With r2SCAN-L, we obtain for a neutral zinc-site vacancy (site 2 of 3) in Sc2Zn3O6 (R3m) (cell size N_atoms = 44) a total magnetization of the cell of 1.999 Bohr magnetons and a largest local magnetic moment (spin contribution) of 0.444 Bohr magnetons.
With LDA, we obtain for Ba4Ir3RhSb4F4 (I-42m) (remark: doubtful: it includes the strain energy of another functional's geometry) an enthalpy of mixing ΔH_mix from the P4/nmm end members BaRhSbF and BaIrSbF of -0.728 meV per atom.
Calculations on Fe5Ni3B4 (Amm2) with MACE-MPA-0 (machine-learned potential) yield a G_VRH of 121.8 GPa, a VRH-averaged elastic modulus E of 309.2 GPa, a maximum phonon frequency at Γ (simulation cell) of 524.3 cm^-1, a Poisson's ratio from the Hill-averaged bulk and shear moduli of 0.270, a longitudinal sound velocity v_l (polycrystalline) of 7.077 km s⁻¹ and a transverse wave speed c_T in a polycrystalline solid of 3.972 km s⁻¹.
With GGA-PBEsol, we obtain for a hafnium atom occupying a titanium lattice site in TiPd2 (I4/mmm) (1 in every 9 substituted) a mean density of states in a window of roughly ±0.4 eV centred on E_F of 0.642 states/eV per atom.
Calculations on Mg8Pt4Pd2ZnIn (P2/m) with HSE06 yield a heat of formation of -0.74 eV/atom.
Calculations on Zr5TiPt4Ni2 (Pm) with r²SCAN yield an atomic volume of 17.8 A^3/atom.
Calculations on Zr4PN2 (Cmcm) with BEEF-vdW yield a mean density of states in a window of roughly ±0.4 eV centred on E_F of 0.468 states/eV per atom.
With MACE-MPA-0 (machine-learned potential), we obtain for the (010) surface of Ga2AlAs3 (Cc) (6.9 Å film) a surface formation energy of 0.55 J/m2.
Calculations on Ti2I5Br (Amm2) with r2SCAN+D3(BJ) yield an atomic volume of 34.6 A^3/atom.
Calculations on InAlPSb (Cm) with GGA-PBEsol yield an atomic volume of 26.9 A^3/atom.
With HSE06, we obtain for S substituting for N (site 6 of 8) in ZrTa4Nb3N8 (P3m1) (3.12% S) a mean density of states in a window of roughly ±0.4 eV centred on E_F of 0.143 states/eV per atom.
Calculations on a Ta5W4Cu(1 1 0) slab (P4/mmm) (4.5 Å thick) with r²SCAN yield a vacuum work function of 4.67 eV.
Calculations on an YbPd2Si(0 1 0) slab (Pnma) (10.3 Å thick) with GGA-PBEsol yield a surface formation energy of 1.64 J/m2.
Calculations on CoGeTe (Pbca) with M06-SX yield a calculated largest gap near E_F of 1.177 eV and a calculated ε(lowest unoccupied) − ε(highest occupied) of 1.177 eV. In experiments on CoGeTe (Pbca), the band gap is 0.6 eV (orthorhombic, approximate).
Calculations on InB5N4As2 (Cm) with GGA-PBEsol yield a mean density of states in a window of roughly ±0.4 eV centred on E_F of 0.114 states/eV per atom.
Calculations on a CuSnSb(11-20) slab (P3m1) (10.1 Å thick) with HSE06 yield a vacuum work function of 4.56 eV.